DFT results

| compound | system | functional | remark | core-level Zr 3d5/2 binding-energy shift (relative to Zr bonded to 4 N in gaseous Zr(NEtMe)4, after adding the adsorbate-free surface's work function) [eV] |
|---|---|---|---|---|
| bare Ir(111) surface | Zr atom (bonded to 4 N, and to 2 Ir of the surface) of intact adsorbed Zr(NEtMe)4, coverage 0.63 × 10¹⁴ cm⁻² | RPBE ΔSCF on r²SCAN+rVV10 geometries | not checked against measurements; less sure for a transition metal in a compound | 0.44 |